Calculated properties

When CoCr$_{2}$Te$_{4}$ (C2/m) is calculated with r2SCAN, the Cr quadrupolar coupling constant C$_{Q}$ (absolute value) is 1.13 MHz and the highest Cr NQR frequency is 0.567 MHz.
We ran r2SCAN on Ca$_{2}$Ag$_{4}$ZnAl$_{3}$ (P$\bar{4}$m2) and found that its small-sphere absorption in water over the 400–700 nm range is 32 μm²/μm³ and its small-sphere absorption in water over the 700–1350 nm range is 3.1 μm²/μm³.
We ran r2SCAN shifted to the HSE06 gap on Rb$_{2}$Li$_{2}$ZrS$_{4}$ (C2/m) and found that its computed energy difference ΔE (absorption onset minus band gap) is 0.09 eV, its lowest photon energy with direct absorption coefficient α$_{dir}$ ≥ 10 μm⁻¹ is 3.48 eV, its α at 589 nm (direct transitions only) is 0.00 per μm and its maximum theoretical PV efficiency for a 0.5-micrometer-thick absorber (direct absorption only) is 14.7 %.
When CmTc2O8 (Fm-3m) is calculated with r2SCAN, the M$_{tot}$ is 6.35 μB per formula unit, the spontaneous magnetization is 0.34 T and the spin polarization of the density of states at the Fermi level is -59 %.
When C15H12F3N3 (P-1) is calculated with r2SCAN+rVV10, the ΔE$_{hull}$ is 312 meV/atom, the atomisation energy per atom is 5.08 eV per atom and the theoretical density is 1.57 g/cm³.
When C$_{2}$H$_{2}$F$_{3}$NO (P2$_{1}$2$_{1}$2$_{1}$) is calculated with r2SCAN+SOC, the r²SCAN energy gap with spin-orbit interaction is 5.36 eV.
When Sc2ZrSi2 (P4/mbm) is calculated with r2SCAN, the average QTAIM charge of Sc is 1.44 e, the average QTAIM charge of Zr is 0.68 e and the average QTAIM charge of Si is -1.78 e.
When MoAl$_{5}$ (P321) is calculated with r2SCAN, the number of electrons in occupied 4d states per Mo atom is 5.8, the centre of gravity of the occupied Mo 4d states with respect to the Fermi energy is -2.33 eV, the number of electrons in occupied 3p states per Al atom is 2.1 and the centre of gravity of the occupied Al 3p states with respect to the Fermi energy is -4.50 eV.
When Pd$_{8}$Ga$_{2}$Al (C2/m) is calculated with r2SCAN, the spectral reflectance R(λ) at 450 nm is 53 %, the spectral reflectance R(λ) at 550 nm is 57 %, the spectral reflectance R(λ) at 633 nm is 60 % and the spectral reflectance R(λ) at 650 nm is 60 %.
When C$_{13}$H$_{12}$O$_{2}$S$_{2}$ (P$\bar{1}$) is calculated with r2SCAN+rVV10, the conduction-band effective mass is 7.60 m0.
When Ba$_{2}$Cu$_{2}$O$_{5}$ (Pna2$_{1}$) is calculated with r2SCAN, the elastic tensor component C$_{44}$ is 14.7 GPa, the elastic tensor component C$_{55}$ is 35.0 GPa and the elastic tensor component C$_{66}$ is 14.5 GPa.
We ran r2SCAN on Tm$_{4}$B$_{3}$C$_{4}$ (P$\bar{1}$) and found that its d$_{NN}$(B–C) is 1.46 Å and its d$_{NN}$(Tm–C) is 2.23 Å.
When C$_{12}$H$_{12}$GdNaO$_{12}$ (C222$_{1}$) is calculated with r2SCAN+rVV10, the principal component of the electric field gradient at the sodium site is -0.70 ×10²¹ V/m², the Na quadrupolar asymmetry parameter η$_{Q}$ is 0.28, the Na quadrupolar coupling constant C$_{Q}$ (absolute value) is 1.75 MHz, the highest Na NQR frequency is 0.888 MHz, the principal component of the electric field gradient at the gadolinium site is -7.33 ×10²¹ V/m² and the Gd quadrupolar asymmetry parameter η$_{Q}$ is 0.85.
We ran r2SCAN on AlVO$_{4}$ (P$\bar{1}$) and found that its elastic tensor component C$_{45}$ is 0.3 GPa, its elastic tensor component C$_{46}$ is 1.2 GPa and its elastic tensor component C$_{56}$ is -8.5 GPa.
When AgGa$_{5}$Se$_{8}$ (C2) is calculated with r2SCAN, the ΔE$_{hull}$ is 6 meV/atom, the atomisation energy per atom is 3.31 eV per atom and the theoretical density is 5.18 g/cm³.
When BaPd$_{6}$In$_{12}$ (R$\bar{3}$m) is calculated with r2SCAN, the average volume of barium atoms by Bader partitioning is 30.7 Å3, the average volume of palladium atoms by Bader partitioning is 21.8 Å3 and the average volume of indium atoms by Bader partitioning is 22.0 Å3.